Within PET-OMat, anharmonic (SCPH), on a structure that the potential relaxed and DFT didn't, tetragonal FeMn2O3 (I-4m2, no. 119) (temperature: 300) is found to have an anharmonicity score at 300 K for classical nuclei from SCPH with an ML potential of 0.39. Within r2SCAN, cubic Tb7P2S6 (Fm-3m, no. 225) is found to have a plasma energy (minimum over polarisation directions) of 4.32 eV, an intermediate principal plasma energy normalized to the largest of 1, a flat-surface solar absorptance of 55 %, a visible light transmittance of a film 200 nm thick of 24 %, a plasmonic FOM (−Re ε/Im ε) at 555 nm of 0.00 and a reflectance at 555 nm of 10 %. orthorhombic Cu3TeSe2 (Imm2, no. 44) was studied in PBEsol, where its total magnetic moment per atom equals 0.00 Bohr magnetons per atom. Within r2SCAN, cubic AlN (I-43d, no. 220) is found to have a formation energy from the elements of -1.22 eV per atom. When AlN (hexagonal, P63mc) is measured, the formation enthalpy is -318.6 kJ/mol. cubic Ni2NbZr3N (Fd-3m, no. 227) was studied in r2SCAN, where its average volume per atom equals 15.5 Å^3/atom. a (0 0 1)-oriented orthorhombic Ge2ON2 surface (Cmc21, no. 36) was studied in r2SCAN (remark: may be polar), where its E_surf equals 1.92 J m-2. cubic AgReCa2H6 (Fm-3m, no. 225) (temperature: 600, bands: hse06, doping: 21) was studied in Boltzmann transport at a constant relaxation time (r2SCAN's bands fitted to HSE06's, with spin-orbit coupling), where its S (p-type, 10²¹ cm⁻³, 600 K, constant τ) equals 213 μV/K, its hole conductivity effective mass at p = 10²¹ cm⁻³ and 600 K equals 7.20 m_0, its hole complexity factor at 600 K and p = 10²¹ cm⁻³ equals 0.6, its maximum p-type power factor at 600 K (τ = 10 fs) equals 17.7 μW/(cm K²), its maximum p-type power factor along the best axis at 600 K (τ = 10 fs) equals 17.7 μW/(cm K²) and its best-to-worst-axis S²σ ratio at 600 K, at the hole concentration that maximizes the best-axis S²σ equals 1.0. a (1 1 1)-oriented cubic TlCsBr3 surface (Fm-3m, no. 225) (another cut) was studied in r2SCAN+rVV10, where its E_surf equals 0.20 J m-2. monoclinic Au3Zn2CuSi2Te8 (P2, no. 3) was studied in phonons at Γ and the response to a field (r2SCAN), where its static relative permittivity supplied to AMSET equals 7.0 and its effective polar-optical-phonon (POP) energy equals 21 meV. Within PBEsol, a (01-13)-oriented trigonal ZrSc3H4S2 surface (P3m1, no. 156) is found to have an E_surf of 1.16 J m-2. Within r2SCAN, LiAlB4 (P6/mmm) is found to have a formation energy from the elements of -0.15 eV per atom. trigonal V4Ta2O9 (P-3c1, no. 165) was studied in HSE06, where its computed E_g^dir equals 2.28 eV and its computed SOC-corrected band gap equals 2.15 eV. Within r2SCAN, the (107) surface of VW2Si6 (I4/mmm) is found to have an E_surf of 2.39 J m-2. Within r2SCAN, orthorhombic SiTe2 (Fdd2, no. 43) (temperature: 300) is found to have a LTC in the direction of easiest heat flow at 300 K from the phonon Boltzmann equation at the r2SCAN level of 0.38 W/m·K, a mean κ_lat at 300 K with no phonon–isotope scattering (r2SCAN phonon BTE) of 0.31 W/m·K, a 4-phonon to total scattering rate ratio for heat-carrying modes (phonon BTE, r2SCAN, 300 K) of 26.8 %, a thermal-conductivity-weighted median phonon mean free path at 300 K from r2SCAN BTE calculations of 3.4 nm, an a-axis lattice thermal conductivity at 300 K (r2SCAN, phonon BTE) of 0.38 W/m·K and a lattice thermal cond. κ_latt ∥ b (T = 300 K, r2SCAN, Boltzmann eq.) of 0.31 W/m·K. a (0001)-oriented trigonal PoSe3 surface (P-3m1, no. 164) was studied in r2SCAN+rVV10, where its IP equals 6.11 eV. cubic Ga12HgRb4Sb6P4 (I-43m, no. 217) was studied in r2SCAN, where its shear modulus equals 38 GPa and its elastic modulus (E) equals 92 GPa. Within r2SCAN, trigonal CrAg2F6 (P321, no. 150) is found to have a total magnetic moment per atom of 0.22 Bohr magnetons per atom. Within r2SCAN, hexagonal Pb4TlPd3Na (P6/mmm, no. 191) is found to have a total magnetic moment per atom of 0.00 Bohr magnetons per atom. Within HSE06, Rb4KTlCd2Ga2Se8 (P1) is found to have a formation energy from the elements of -1.04 eV per atom. Within r2SCAN, rock-salt LaTe (Fm-3m) is found to have a total magnetic moment per atom of 0.00 Bohr magnetons per atom. half-Heusler RhThSb (temperature: 900, bands: hse06, carriers: holes, doping: 19) was studied in perturbation theory (r2SCAN), where its electronic relative permittivity ε_el provided to AMSET equals 18.0. Within Eliashberg theory (on r2SCAN's linear response, with PBEsol's spin-orbit correction), orthorhombic Sn3Rh (Cmce, no. 64) (spin-orbit: if heavy) is found to have a superconducting T_c within the isotropic approximation to Eliashberg theory of 0.2 K, a T_c (anisotropic Eliashberg, r2SCAN, any SOC correction included) of 0.3 K, a λ_ep of 0.40, a r2SCAN logarithmically averaged phonon energy ħω_log, with the spin-orbit coupling correction if any of 10.7 meV, an electronic heat capacity coefficient calculated with r2SCAN, after any correction for spin-orbit interaction of 3.82 mJ/(mol K²) and a clean-limit London penetration depth (r2SCAN, with any spin-orbit correction) of 67 nm. orthorhombic Zn2SiS2 (Imm2, no. 44) was studied in r2SCAN, where its formation energy from the elements equals -0.74 eV per atom. Within r2SCAN, Ti4VB4C3 (P-3m1) is found to have a total magnetic moment per atom of 0.00 Bohr magnetons per atom.